* C10H22MgN4O16P4 (P-1), at 8 GPa: rVV10 (remark: doubtful) electron band mass 6.12 mₑ
* monoclinic Au$_{2}$PtLa (C2/c): PBEsol cell volume per atom 20.9 Å3/atom